BaAs3 [C2/m] was studied in PET-OMAD-S (machine-learned potential), where its volume equals 26.9 Å³/atom. AgAlHfSe4 [I-4] was studied in PET-OMAD-S (machine-learned potential), where its volume equals 26.7 Å³/atom. Zr8Fe3Pt [C222] was studied in r2SCAN, where its volume equals 19.2 Å³/atom. Zn2HgSe2Te [Cm] was studied in PBEsol, where its volume equals 26.1 Å³/atom.